Computed values

SevenNet-l3i5 (machine-learned potential) gives Np2O2IBr (Imma, orthorhombic) (remark: doubtful: it includes the strain energy of another functional's geometry) an energy relative to the composition-weighted average of NpOI and NpOBr in their P4/nmm forms of -2.314 meV atom⁻¹.
SevenNet-l3i5 (machine-learned potential) gives Np4O4I3Br (I4mm) (remark: doubtful: it includes the strain energy of another functional's geometry) an energy relative to the composition-weighted average of NpOI and NpOBr in their P4/nmm forms of -2.230 meV atom⁻¹.